Simulation summary

SevenNet-0 (machine-learned potential) run on orthorhombic MgZnSi2As4 (Ama2, no. 40) finished: elastic Debye temperature θD = 218.1 K
PET-MAD-S 1.6 (machine-learned potential) run on monoclinic Y2Pd2Pt4Si (C2/m, no. 12) finished: elastic Debye temperature θD = 247.4 K
PET-OMAD-S (machine-learned potential) run on monoclinic V2W2B3C (Cm, no. 8) finished: elastic Debye temperature θD = 648.9 K
PBEsol run on orthorhombic Ag2Cu7 (Immm, no. 71) finished: elastic Debye temperature θD = 280.9 K
PBEsol run on tetragonal Ta2WAl (P4/mmm, no. 123) finished: elastic Debye temperature θD = 329.5 K
r2SCAN run on orthorhombic ordered Ta0.25Nb0.75Pd2 (Immm, no. 71) finished: elastic Debye temperature θD = 286.2 K
PBEsol run on trigonal NiAuIn2 (P-3m1, no. 164) finished: elastic Debye temperature θD = 205.4 K
PBEsol run on Tl2CdGeS4 (I-42m) finished: elastic Debye temperature θD = 164.5 K
MACE-MPA-0 (machine-learned potential) run on monoclinic MgCd2Hg2O5 (C2/m, no. 12) finished: elastic Debye temperature θD = 261.7 K
SevenNet-0 (machine-learned potential) run on monoclinic ZrTaPtGe2 (Cm, no. 8) finished: elastic Debye temperature θD = 172.6 K
MACE-MPA-0 (machine-learned potential) run on Fe3Co2Ga (C2/m) finished: elastic Debye temperature θD = 446.4 K
PBEsol run on orthorhombic K2LiGaP2 (Ibam, no. 72) finished: elastic Debye temperature θD = 318.3 K
PBEsol run on orthorhombic V5W3 (Cmmm, no. 65) finished: elastic Debye temperature θD = 348.9 K
PBEsol run on monoclinic MgGeO3 (Cm, no. 8) finished: elastic Debye temperature θD = 539.9 K
PBEsol run on tetragonal Sc5IrIn4 (P4/mmm, no. 123) finished: elastic Debye temperature θD = 297.5 K
r2SCAN run on tetragonal Zr2Au2AlGa (P-4m2, no. 115) finished: elastic Debye temperature θD = 305.5 K
r2SCAN run on orthorhombic Ti3AlN (Cmcm, no. 63) finished: elastic Debye temperature θD = 686.7 K
SevenNet-0 (machine-learned potential) run on monoclinic NbW3CoNi3Ge4 (Pm, no. 6) finished: elastic Debye temperature θD = 249.3 K
PBEsol run on monoclinic Zr2FeSi2 (C2/m, no. 12) finished: elastic Debye temperature θD = 543.2 K
PBEsol run on orthorhombic ordered W0.75Mo0.25C (Imm2, no. 44) finished: elastic Debye temperature θD = 684.1 K
PBEsol run on tetragonal W2IrPt (P4/mmm, no. 123) finished: elastic Debye temperature θD = 403.4 K
PBEsol+SOC run on tetragonal MgTaRh2 (P4/mmm, no. 123) finished: elastic Debye temperature θD = 300.2 K
PBEsol run on tetragonal Ni2Pd3AuZn6 (I4mm, no. 107) finished: elastic Debye temperature θD = 318.7 K
HSE06 run on Ca2SnSiO6 (C2/m) finished: elastic Debye temperature θD = 672.5 K